compound, space group, case, method, remark, surface energy γ [J/m^2], experimental value
ZnCd2S3, "P3m1, #156", "(11-20)-oriented surface, 4.1 Å thick layer", DFT-PBE, -, 0.26, -
AlGa2PAs2, "Imm2, #44", "(010)-oriented surface, 8.0 Å thick layer", SCAN, doubtful: it includes the strain energy of another functional's geometry, 0.81, -
CoNiB, Fmmm, "(110) surface, 7.1 Å film", SevenNet-0 (machine-learned potential), -, 2.15, -
titanium monosilicide, "Cmmm, #65", "(010)-oriented surface, 8.3 Å thick layer", DFT-r2SCAN, -, 1.19, -
ordered Hf0.5Zr0.5Si2, "Amm2, #38", "(010)-oriented surface, 5.5 Å thick layer", DFT-PBE, -, 1.98, -
rocksalt tin carbide, -, "(001)-oriented surface, 4.7 Å thick layer", PBE+SOC, doubtful: it includes the strain energy of another functional's geometry, 0.72, -
Sn4PbSe5, "I4/mmm, #139", "(110)-oriented surface, 6.0 Å thick layer", DFT-PBE, doubtful: it includes the strain energy of another functional's geometry, 0.08, -
PbCl2-type barium bromide, -, "(001)-oriented surface, 9.9 Å thick layer", DFT-r2SCAN, -, 0.23, -
WTi, "Cmmm, #65", "(010)-oriented surface, 9.0 Å thick layer", MACE-MPA-0 (machine-learned potential), -, 2.22, -
ordered Hf0.5Ti0.5O2, "C2/m, #12", "(001)-oriented surface, 19.5 Å thick layer", optB88-vdW, doubtful: it includes the strain energy of another functional's geometry, 1.44, -
wurtzite gallium(III) phosphide, -, "(11-20)-oriented surface, 3.8 Å thick layer", RPBE+D3, doubtful: it includes the strain energy of another functional's geometry, 0.78, "GaP (F-43m): surface energy = 2.6 J/m² (single crystal, (100) face, indentation bend fracture)"
Ga2NAs, "R3m, #160", "(11-20)-oriented surface, 3.6 Å thick layer", DFT-PBE, -, 0.12, -